{"formula": "B1-phase AlN with Mg occupying 25% and Zr occupying 25% of cation sites", "case": "no applied stress, one SQS realization with cell contents Al24Mg12Zr12N48", "xc": "r2SCAN+rVV10", "remark": "this method missed its lab check", "energy above the wurtzite phase [meV per formula unit]": 47.8}